orthorhombic Li$_{9}$Sb$_{2}$As (space group Immm); DFT-r2SCAN (remark: doubtful); static dielectric constant: 21.8
orthorhombic Sr$_{2}$SnSe$_{4}$ (space group Ama2), point defect Bi$_\text{Se}$ (4-fold site), 1 in 16; WC; calculated gap between filled and empty levels: 0.192 eV
cubic NaBa$_{4}$Ta$_{3}$O$_{12}$ (space group Im$\bar{3}$m); r2SCAN+rVV10; calculated band gap: 3.53 eV
(1 0 0) orthorhombic TiTaMo$_{4}$ surface (space group Cmmm), 8.9 Å film; DFT-r2SCAN; surface energy: 2.83 J/m2
LaAuGa2 (space group R-3m), neutral La-on-Au antisite, 32-atom cell; DFT-HSE06; density of states within about 0.4 eV of the Fermi level: 0.364 states/eV per atom
(1 0 0) stannite Ag$_{2}$CdGeSe$_{4}$ surface, 14.7 Å film; DFT-r2SCAN; surface energy: 0.54 J/m2
Cu3Si (space group P63/mmc), (0001) surface, 8.1 Å film; BEEF-vdW (remark: doubtful: it includes the strain energy of another functional's geometry); surface energy: 1.01 J/m2
Pb7STe6 (space group P-1), neutral Pb-on-Te antisite (site 2 of 3), 28-atom cell; DFT-r2SCAN; mean outward shift of the defect site's first shell of neighbours: -0.026 Å; largest shift of a host atom: 0.261 Å